Computed values

Formula, Symmetry, Theory, Atomic volume [Å^3/atom]
monoclinic ordered Sn0.25Ge0.75Te, Cm, GGA-PBEsol, 27
monoclinic BiSb3S3Te3, Cm, PET-OMat-S+D3(BJ) (machine-learned potential), 28